Calculated properties

With r2SCAN+rVV10, we obtain for NaSnP in P63mc an incompressibility of 36 GPa.
With r2SCAN meta-GGA, we obtain for Cs5GeAs3 in Pnma, no. 62 an incompressibility of 15 GPa.